Simulation summary

reaction of GaF3 with HBr to form GaBrF2 and HF in the gas phase by PBE0-D3(BJ)//ωB97X-D3(BJ) -> reaction enthalpy at 298 K -50.1 kJ/mol
reaction of WCl2F3 with HF to form WClF4 and HCl in the gas phase by PW6B95-D3(BJ)//ωB97X-D3(BJ) (remark: the same calculation in ωB97M-V missed its lab check on transition metals' reaction enthalpies; strong spin-orbit coupling is left out) -> reaction enthalpy at 298 K -5.1 kJ/mol
the gas-phase protolysis TaF5 + HBr → TaBrF4 + HF by PBE0-D3(BJ)//ωB97X-D3(BJ) (remark: the same calculation in ωB97M-V missed its lab check on transition metals' reaction enthalpies) -> reaction enthalpy at 298 K 29.1 kJ/mol
gas-phase protolysis Rh(CH2CHCH2)3 + CH3C(O)OH → Rh(CH2CHCH2)2(CH3C(O)O) + CH3CHCH2 by PW6B95-D3(BJ)//ωB97X-D3(BJ) (remark: the same calculation in ωB97M-V missed its lab check on transition metals' reaction enthalpies) -> reaction enthalpy at 298 K -42.8 kJ/mol